First-principles data

According to LDA, scandium gallium aluminum oxide (Sc₂GaAlO₆) (R3) has an a of 5.061 angstrom, a c-axis lattice parameter of 13.61 angstrom, a mass density of 4.663 g/cc and an average nearest-neighbor distance of 1.929 angstrom.
According to PBE+D3(BJ), ordered W₀.₂₅Mo₀.₇₅S₂ (P6̄m2) (+1% biaxial strain in the (0001) plane) has an a of 3.181 angstrom, a c-axis lattice parameter of 24.09 angstrom, a mass density of 5.728 g/cc, an average nearest-neighbor distance of 2.408 angstrom, a d_min(W–first shell) of 2.413 angstrom and a longest W bond length in the first coordination shell of 2.413 angstrom.